DFT results

Q: What does PBEsol give for orthorhombic VWB4 [Pmma, orthorhombic]?
A: The Debye temperature Θ_D from the average sound velocity is 740.5 K.

Q: What does PET-MAD-S 1.6 (machine-learned potential) give for triclinic BeK2SiTeSe3 [P1, triclinic]?
A: The incompressibility is 30 GPa.

Q: What does RPA@r2SCAN give for TiSnPtS6 [P3m1]?
A: The ΔH_f is -0.86 eV per atom.

Q: What does PBEsol give for GdHgAsO [P4/nmm] (remark: doubtful: the gap is so narrow that the bands may be inverted)?
A: The effective mass of electrons is 0.09 m_0.